compound, space group, method, result
FeSb2O4, P42/mbc, r²SCAN+U shifted to the HSE06 gap, "theoretical absorption threshold measured from the band-gap energy 0.29 eV; E_onset (direct absorption, α = 10/μm) 3.77 eV; linear absorption coefficient (direct transitions, 589 nm) 0.19 per μm; ideal solar cell efficiency η (thickness L = 0.5 μm, direct absorption) 10.9 %"
orthorhombic Nb6Rh5Ir, Immm, DFT-r2SCAN, colour parameter L* 83; CIELAB a* -2; b* value 0.00; C* 2